Calculated properties

Ba2SrAg [Pnma], (100) surface, 12.7 Å film; MACE-MPA-0 (machine-learned potential); γ_surf 0.3 J/m2
Ag2V3S6Te [P-62m], (10-10) face, 9.4 Å thick layer; HSE06 (remark: doubtful: it includes the strain energy of another functional's geometry); γ_surf 0.9 J/m2
La2NiSn4 [Amm2], (010) face, 9.0 Å thick layer; r2SCAN; γ_surf 1.1 J/m2
Y3CTe [Cmcm], (110) face, 14.6 Å thick layer; LDA (remark: doubtful: it includes the strain energy of another functional's geometry); γ_surf 1.3 J/m2
SnSi6C [Cm], (010) face, 9.1 Å thick layer; r2SCAN; γ_surf 1.1 J/m2
AgIn2Sn2 [I4mm], (100) face, 13.0 Å thick layer; HISS (remark: doubtful: it includes the strain energy of another functional's geometry); γ_surf 0.4 J/m2
ScMoO4F [C2/m], (110) face, 10.5 Å thick layer; MS0 (remark: doubtful: it includes the strain energy of another functional's geometry); γ_surf 0.6 J/m2
HfTa2Nb2 [R-3m], (11-20) face, 11.7 Å thick layer; PBEsol; γ_surf 2.3 J/m2
ScZr2P [Cmcm], (010) face, 10.4 Å thick layer; MS-PBEl (remark: doubtful: it includes the strain energy of another functional's geometry); γ_surf 1.5 J/m2
HgZn2S2Se [P3m1], (11-20) face, 4.0 Å thick layer; r2SCAN; γ_surf 0.3 J/m2
sphalerite-type CdSe, (110) face, 6.5 Å thick layer; PET-OMat-S (machine-learned potential); γ_surf 0.3 J/m2
TaCo2B4 [Immm], (010) face, 7.8 Å thick layer; HSE06 (remark: doubtful: it includes the strain energy of another functional's geometry); γ_surf 3.9 J/m2